Q: What does HSE give for a vacant sulfur site in Cu₂Al₂SeS₃ [No. 5] (site 4c at 0.25 0.27 0.74) (remark: further charges may be stable)?
A: The transition level above valence band (+2/0) is 0.50 eV, the transition level below conduction band (+2/0) is 2.35 eV, the transition level above valence band (0/-1) is 2.01 eV and the transition level below conduction band (0/-1) is 0.84 eV.

Task: estimate the r²SCAN+rVV10 on a learned potential's paths result for migration of the tellurium interstitial in ordered Cd₀.₅Zn₀.₅Te [No. 115] (path: the easiest that leads in all three directions).
Answer: migration barrier in all three directions 0.70 eV

Task: estimate the r²SCAN result for the (001) surface of Fe7Co [C2/m] (ending in half a plane of Fe over Fe, Fe, Fe and Co).
Answer: work function 3.94 eV

Task: estimate the r²SCAN result for the (100) surface of Ba8HfTi7O24 [I4mm] (ending in Ba8O8 over HfTi7O16, from the bulk band edges).
Answer: ionization potential 3.06 eV

Task: estimate the r²SCAN+rVV10 with HSE06 band edges result for N on B's site in BN [P63/mmc] (in the growth that favours it most) (remark: further charges may be stable; The perfect crystal gains by a distortion that a defect or a carrier set off in another calculation, so it is probably unstable at 0 K, and these numbers are for the undistorted form).
Answer: formation energy with Fermi level at valence band top (charge +2) 4.76 eV, formation energy with Fermi level at valence band top (charge +1) 4.56 eV and formation energy with Fermi level at valence band top (charge 0) 5.95 eV

Task: estimate the r²SCAN+U result for the (111) surface of InMoO4 [Cmmm] (ending in O over O and InMo, from the bulk band edges).
Answer: ionization potential 6.00 eV

Task: estimate the r²SCAN result for a dilute Si solute in Ti2CN [P4/mmm] (remark: it replaces Ti; with a chemical potential of -2.06 eV for the replaced atom).
Answer: heat of solution from its element 2.00 eV

Q: What does r²SCAN+U give for the (001) surface of YCrO4 [I41/a] (ending in 2 O over YCr, from the bulk band edges)?
A: The ionization potential is 6.00 eV.

Q: What does r²SCAN+rVV10 give for BaSrAuAs (111) [No. 216] (half a plane of Au termination above Ba and, on the other side, half a plane of Au termination above Sr)?
A: The mean surface energy is 0.68 J/m² and the mean tensile surface stress averaged over directions is 1.1 N/m.

Q: What does r²SCAN+rVV10 with HSE06 band edges give for antisite selenium on the sulfur sublattice in WSeS [No. 164] (in the growth that favours it most)?
A: The formation energy with Fermi level at valence band top (charge 0) is -0.04 eV.

Task: estimate the HSE result for ScInO₃ (011̄2) [No. 148] (2 O termination above ScIn, from the bulk band edges).
Answer: electron affinity 2.01 eV

Task: estimate the r²SCAN+rVV10 with HSE06 band edges result for N on S's site in kermesite (Sb2OS2) [P-1] (site 2i at 0.49 0.31 0.2, in the growth that favours it most) (remark: further charges may be stable).
Answer: formation energy with Fermi level at valence band top (charge 0) 3.06 eV and formation energy with Fermi level at valence band top (charge -1) 3.28 eV

Task: estimate the r²SCAN result for BaLa₂PtO₅ (100) [No. 127] (La termination above 2 O) (remark: The ionisation energy lies outside the usual range, so it may be wrong).
Answer: tensile surface stress averaged over directions 0.4 N/m

Q: What does HSE give for a vacancy–nitrogen defect pair (Va_S–N_S) in 2H-WS₂ [No. 194]?
A: The net spin moment (charge +1) is 0 μB, the net spin moment (charge 0) is 1 μB and the net spin moment (charge -1) is 0 μB.

Q: What does r²SCAN give for La₂CrN₄ (100) [No. 62] (La termination above 2 N, N, Cr and LaN)?
A: The filled surface states above valence top is 0.30 eV and the tensile surface stress averaged over directions is 0.6 N/m.

Task: estimate the HSE result for Hg₂GeO₄ (111) [No. 70] (Hg termination above O, from the bulk band edges).
Answer: ionization potential 7.02 eV

Task: estimate the HSE result for MgHg₂Cd₂Se₅ (001) [No. 119] (half a plane of Hg termination above Se and Hg, from the bulk band edges).
Answer: ionization potential 5.75 eV

Q: What does DD-RSH-CAM give for substitutional lithium on the magnesium site in Mg₂TiO₄ [No. 91] (site 4c at 0.25 0.25 0.38) (remark: further charges may be stable)?
A: The transition level above valence band (+1/-1) is 2.10 eV and the transition level below conduction band (+1/-1) is 5.01 eV.

Q: What does DD-RSH-CAM give for substitutional lithium on the strontium site in Sr₂SnS₄ [No. 40] (site 4b at 0.25 0.19 0.46)?
A: The transition level above valence band (+1/-1) is 1.32 eV and the transition level below conduction band (+1/-1) is 2.99 eV.

Task: estimate the r²SCAN result for a calcium–aluminum defect pair (Ca_Ga–Al_Ga) in hexagonal GaN.
Answer: lowest energy found relative to the nearest pair (charge -1, 4.5 Å apart) 0.04 eV

Task: estimate the r²SCAN with HSE06 band edges result for antisite zinc on the silver sublattice in Ag₂Zn₃F₈ [No. 12] (in the growth that favours it most) (remark: further charges may be stable).
Answer: formation energy with Fermi level in mid gap 1.14 eV

Task: estimate the r²SCAN result for LiUN₂ (103) [No. 141] (Li termination above half a plane of N and N, from the bulk band edges).
Answer: ionization potential 2.79 eV

Q: What does r²SCAN give for PrCuGe₂ (010) [No. 63] (Cu termination above 2 Ge and, on the other side, Pr termination above Ge)?
A: The mean surface energy is 1.41 J/m² and the mean tensile surface stress averaged over directions is 0.9 N/m.

Q: What does r²SCAN give for an yttrium–aluminum defect pair (Y_Ge–Al_Ge) in quartz-type GeO₂ (remark: Al_Ge–Y_Ge can rearrange into a lower defect)?
A: The transition level above valence band (0/-1) is 1.79 eV and the transition level above valence band (-1/-2) is 2.13 eV.